Computed values

Task: estimate the LAK on r2SCAN geometries result for an In atom (bonded to 5 O; 3.95 Å from the defect) at interstitial H (charge +1; as a hydroxyl; nearest metals Zn at 2.4 Å, In at 2.5 Å, Zn at 2.5 Å, Ga at 2.6 Å and Zn at 2.7 Å) in amorphous In-Ga-Zn-O (In:Ga:Zn = 3:2:1) (remark: such values missed their lab check, which had only other elements; a learned potential made the glass).
Answer: ¹¹⁵In quadrupolar coupling constant C_Q 285 MHz

Q: What does DFT-r2SCAN give for an In atom (neighbours O at 2.04, 2.07, 2.19, 2.19 and 2.30 Å; nearest metal In at 3.01 Å; 3.29 Å from the defect) at an O vacancy (charge +2; the missing O was bonded to 3 In; nearest metals In at 2.3 Å, In at 2.4 Å, In at 3.3 Å, In at 3.4 Å and In at 4.0 Å) in amorphous In2O3 (a-In2O3) (remark: such values missed their lab check, which had only other elements; a learned potential made the glass; includes a lasting rearrangement of the glass)?
A: The ¹¹⁵In quadrupolar coupling constant C_Q is 288 MHz and the quadrupolar asymmetry parameter ηQ is 0.83.